First-principles data

Q: What does DFT (PBEsol) give for oxygen at the carbon position (O_C) in cubic Al2 C1 Ta3 in P4₁32, No. 213 (1 in 4)?
A: The substitution energy is -2.1 eV.